Computed values

We ran r2SCAN on HSE06 geometries on the As–B complex (AsN–BGa) in wurtzite GaN (charge +1, spin 1/2, about Cs symmetry, nucleus: Ga with 4 N at 1.93 to 2.01 Å, 4.77 Å from the atom with the most spin, mean of 2 alike) and found that its ⁶⁹Ga quadrupole coupling constant is 17.4 MHz and its local spin population from Voronoi analysis is 0.010 electrons.
We ran r2SCAN on HSE06 geometries on the Be–Ti complex (BeGa–TiGa) in beta-Ga2O3 (space group C2/m) (charge +1, spin 1/2, on the Ga site with 4 O at a mean 1.84 Å and the Ga site with 6 O at a mean 2.00 Å, about Cs symmetry, nucleus: Ga with 6 O at 1.91 to 2.10 Å, 2.1 Å from the atom with the most spin, mean of 2 alike) and found that its ⁶⁹Ga quadrupole coupling constant is 18.8 MHz and its local spin population from Voronoi analysis is -0.007 electrons.